Simulation summary

orthorhombic ClF₂Gd (Cmcm)
functional: DFT (r2SCAN)
Curie–Weiss temperature: 2.3 K